First-principles data

CuInO2 (R3m); SevenNet-l3i5 (machine-learned potential); lowest optical-branch frequency at the BZ center (negative for an imaginary mode) 49.69 cm⁻¹